Calculated properties

| crystal | case | functional | remark | result |
|---|---|---|---|---|
| unmodified silver (111) | ordered monolayer of the phosphonic acid C10H6F17O3P (R-PO(OH)2 → RPO3H* + ½ H2, R = 1H,1H,2H,2H-perfluorodecyl), 2.78 molecules per square nanometre, with 1 in the computational cell | rev-vdW-DF2 | - | number of tail bonds in the gauche conformation 0 per cell; average number of bonds to the surface 2 per molecule; mean bonding distance between oxygen in the molecule and silver in the surface 2.34 Å |
| unmodified copper (111) | ordered monolayer of the amine C8H19N (R-NH2 → RNH2*, R = octyl), 4.55 molecules per square nanometre, with 1 in the computational cell | rev-vdW-DF2 | - | number of tail bonds in the gauche conformation 0 per cell; average number of bonds to the surface 1 per molecule; d(N_mol–Cu_surf) 2.19 Å |
| unmodified ZrO$_2$($\bar{1}$11) in the monoclinic phase | ordered monolayer of the phosphonic acid C11H25O3P (R-PO(OH)2 → RPO3H* + H*, R = undecyl, H* on a surface anion), 4.51 molecules per square nanometre, with 2 in the computational cell | rev-vdW-DF2 | a proton has passed between the heads, so the equation gives their average form | number of tail bonds in the gauche conformation 1 per cell; average number of bonds to the surface 1.5 per molecule; mean bonding distance between oxygen in the molecule and zirconium in the surface 2.20 Å |
| unmodified HfO$_2$(001) in the monoclinic phase | ordered monolayer of the phosphonic acid C8H19O3P (R-PO(OH)2 → RPO3H* + H*, R = octyl, H* on a surface anion), 3.79 molecules per square nanometre, with 1 in the computational cell | rev-vdW-DF2 | - | number of tail bonds in the gauche conformation 0 per cell; average number of bonds to the surface 3 per molecule; mean bonding distance between oxygen in the molecule and hafnium in the surface 2.29 Å |
| unmodified gold (111) | ordered monolayer of the thiol C12H26S (R-SH → RS* + ½ H2, R = dodecyl), 4.58 molecules per square nanometre, with 1 in the computational cell | rev-vdW-DF2 | without the metal adatoms that real thiolates bind; without the herringbone reconstruction | number of tail bonds in the gauche conformation 0 per cell; average number of bonds to the surface 2 per molecule; mean bonding distance between sulfur in the molecule and gold in the surface 2.49 Å |
| bare α-Al2O3(0001) | ordered monolayer of the carboxylic acid C12H24O2 (R-COOH → RCOO* + H*, R = undecyl, H* on a surface anion), 5.11 molecules per nm², 1 per cell | rev-vdW-DF2 | - | number of tail bonds in the gauche conformation 0 per cell; average number of bonds to the surface 1 per molecule; d(O_mol–Al_surf) 1.79 Å |
| clean (101) facet of anatase-phase TiO$_2$ | ordered monolayer of the phosphonic acid C18H39O3P (R-PO(OH)2 → RPO3H* + H*, R = octadecyl, H* on a surface anion), 3.45 molecules per square nanometre, with 2 in the computational cell | rev-vdW-DF2 | - | number of tail bonds in the gauche conformation 0 per cell; average number of bonds to the surface 1.5 per molecule; mean bonding distance between oxygen in the molecule and titanium in the surface 2.00 Å |
| unmodified ruthenium (0001) | ordered monolayer of the alcohol C8H18O (R-OH → RO* + ½ H2, R = octyl), 5.29 molecules per square nanometre, with 1 in the computational cell | rev-vdW-DF2 | - | number of tail bonds in the gauche conformation 0 per cell; average number of bonds to the surface 3 per molecule; mean bonding distance between oxygen in the molecule and ruthenium in the surface 2.19 Å |